First-principles data

Crystal  Space group  System  Functional  Remark  Result
one N atom on free-standing monolayer h-BN with a four-atom hole (one N and its three neighbours) whose 6 rim atoms are replaced by O  -  where it lands  r2SCAN+rVV10  -  vertical distance from the central plane of the sheet 1.98 angstrom; q_Bader(N) -0.01 e; magnetic moment in the PAW sphere of N 2.07 μ_B; closest N···O contact distance between guest and sheet 3.18 angstrom; closest N···B contact distance between guest and sheet 3.46 angstrom; largest sheet-atom displacement 0.05 angstrom
near-interfacial N atom occupying one Si site in a stack of SiO2 on the polar planes of 4H-SiC  -  4H-SiC(000-1)/SiO2, C face, interface 2, 0.6 Å inside the SiC, site coordination 4 C  HISS  one site in one model; shallow levels aren't counted; includes a wider rearrangement of the stack  equilibrium charge state for E_F = E_VBM of 4H-SiC 1 e; stable charge state for E_F at the 4H-SiC conduction band minimum -1 e
substitutional N on the O site in amorphous In-Ga-O (In:Ga = 1:5)  -  O site, first coordination shell in the undefected structure: 3 Ga at 1.84, 1.85, 2.14 Å  HSE  a learned potential made the glass; not checked against measurements, and a related check on crystals missed; a single hole may be bound too weakly; one site in one model  effective Hubbard correlation energy U of the defect 0.39 eV
amorphous multicomponent oxide with In, Ga and Zn cations in a mole ratio of 1:2:1  -  In atom (bonded to 6 O at 2.18 to 2.28 Å), quenched structure 6, no defects  HSE06 on r2SCAN geometries  such values missed their lab check, which had only other elements; a learned potential made the glass  ¹¹⁵In NQCC (C_Q) 159 MHz
polar Pca2_1 HfO2(001) slab between the (110) faces of two molybdenum electrodes shorted together  -  8 cation planes thick, bcc Mo strained to fit the film, abrupt single-domain model, polarization counted from cubic fluorite, polarized from bottom to top, with one O moved from the film's outermost layer into the electrode at the top interface, one per 79 Å², neutral cell, planes counted from the interface that the polarization points away from  r2SCAN+rVV10  not checked against measurements  energy shift of the bands in cation layer 1 upon defect formation (E_F set to zero) -0.04 eV; energy shift of the bands in cation layer 2 upon defect formation (E_F set to zero) -0.09 eV; energy shift of the bands in cation layer 3 upon defect formation (E_F set to zero) -0.14 eV; energy shift of the bands in cation layer 4 upon defect formation (E_F set to zero) -0.18 eV; energy shift of the bands in cation layer 5 upon defect formation (E_F set to zero) -0.24 eV; energy shift of the bands in cation layer 6 upon defect formation (E_F set to zero) -0.29 eV
gallium zinc oxide (amorphous, 2 Ga per 1 Zn)  -  Ga atom (with a share of the trapped electrons; neighbours O at 1.87, 1.89 and 1.94 Å; nearest metal Ga at 2.67 Å; 1.43 Å from the defect) at an O vacancy (charge 0; the missing O was bonded to 2 Ga and 1 Zn; nearest metals Ga at 1.4 Å, Ga at 1.7 Å, Zn at 2.1 Å, Ga at 3.5 Å and Ga at 3.8 Å)  HSE06 ΔSCF on r2SCAN geometries  not checked against measurements; a learned potential made the glass  ΔBE(Ga 2p) relative to the Ga mean in the defect-free film -0.35 eV
amorphous Ga2O3 (a-Ga2O3)  -  O atom (bonded to 3 Ga; 3.08 Å from the defect) (the higher in coupling of 2 such) at interstitial H (charge -1; as a hydroxyl; nearest metals Ga at 2.4 Å, Ga at 2.6 Å, Ga at 2.6 Å, Ga at 2.7 Å and Ga at 2.8 Å)  LAK on r2SCAN geometries  such values missed their lab check; a learned potential made the glass; metals trap two of the electrons; includes a lasting rearrangement of the glass  ¹⁷O QCC (C_Q) 4.21 MHz
Ti-doped antipolar orthorhombic Pbca Hf0.5Zr0.5O2 with 12.5% of the cation sites occupied by Ti  -  epitaxial constraint: polar phase (111), biaxial strain +2%, orientation of lowest energy for this phase, 1 SQS, Hf14Zr14Ti4O64  r2SCAN+rVV10  not checked against measurements  pseudocubic lattice parameter, shortest axis 5.018 angstrom; length of the middle pseudocubic axis 5.074 angstrom; largest of the three pseudocubic cell lengths 5.260 angstrom
SiH3CH3* on the Si-terminated hexagonal MoSi2(10-11) surface  -  -  rev-vdW-DF2  this method missed its lab check on binding energies  free energy of adsorption with harmonic vibrational contributions at 200 °C and 10 Pa 0.71 eV; free energy of adsorption with harmonic vibrational contributions at 300 °C and 10 Pa 0.92 eV; free energy of adsorption with harmonic vibrational contributions at 400 °C and 10 Pa 1.12 eV
alpha-quartz SiO2  P3221  Zr on Si's site next to interstitial Cu, charge +2, spin 1/2, about C1 symmetry, nucleus: O with 1 Si at 1.65 Å, 1 Zr at 2.03 Å and 1 Cu at 2.05 Å, 2.05 Å from the atom with the most spin  DD-PBE0 on HSE06 geometries  -  Fermi contact hyperfine coupling a_iso of ¹⁷O -34.3 MHz; anisotropic ¹⁷O hyperfine coupling constant b (A∥ = a + 2b) -8.42 MHz; nuclear quadrupole coupling constant of ¹⁷O 3.46 MHz; local spin population from Voronoi analysis 0.041 electrons
one Y adatom on TiN(111) fully covered with NH at the bulk-continuation N sites  -  -  r2SCAN+rVV10  this method missed its lab check on metal adatoms; it has partly or wholly broken a bond of the surface; an idealized termination  adsorption energy referenced to the isolated gas-phase atom (negative if bound) -5.513 eV
α-GaN  -  vacancy–F defect pair (VGa–FN), most stable geometry for each charge state  HSE  not checked against measurements  lowest eigenvalue of the elastic dipole tensor in charge state 0 (positive for lattice expansion) 4.5 eV; intermediate principal elastic dipole component, charge 0 (sign convention: positive = expansive) 6.3 eV; maximum eigenvalue of the elastic dipole tensor P_ij for q = 0 (positive = expansive) 7.4 eV
RhSi  Pnma  C bound to the Rh vacancy, C with 4 Si and 1 Rh neighbours, host Si off its lattice sites, vacancy formation included, μ_C from diamond, μ_Rh from elemental Rh  r2SCAN+rVV10 on rescaled r2SCAN geometries  not checked against measurements  energy of solution ΔE_sol (ZPE not included) 4.49 eV
reaction Pt(CH3)2(Cp)* → Pt(CH3)2* + (Cp)* on Si-terminated PtSi(011) (axes b < a < c)  -  -  r2SCAN+rVV10//rev-vdW-DF2  the same calculation in rev-vdW-DF2 missed its lab check; the barrier may be too low, as DFT didn't follow the whole path  energy barrier for the surface reaction from the adsorbed initial state 0.24 eV
WC  P-6m2  B trapped at a vacancy of C, B next to 6 W and 2 C, including the vacancy's formation, B taken from B2H6 with release of H2, removed C referred to the pure element  r²SCAN  not checked against measurements  energy of solution ΔE_sol (ZPE not included) 0.92 eV; heat of solution with zero-point correction 0.61 eV
a-SiO2 with one OH per six Si and one extra Ni atom  -  q = +1, mean over supercells  r²SCAN  the glass is a bond-switching model  q_Bader(Ni) at the migration saddle 0.76 e; net spin moment at the transition state of migration 1 μ_B; nearest-neighbour distance of Ni at the migration saddle point 2.02 angstrom; strain energy of the glass at the transition state of migration 0.74 eV